Simulation summary

Compound	Space group	Theory	Remark	E$_{mix}$ (ref. Si$_{4}$CGe$_{3}$ and Sn$_{4}$CGe$_{3}$, both Amm2) [meV per atom]
SnSi3CGe3	Pm	hybrid DFT (HSE06)	doubtful: the cell and its end members may not have kept one structure	17.89